GGA-PBEsol predicts that Y6BiO12 (R-3, No. 148) (-4.5% (11-20) biaxial strain, out-of-plane dimension fixed) (remark: without LO-TO splitting) has a highest phonon wavenumber at q = 0 (without LO–TO splitting) of 707 cm^-1.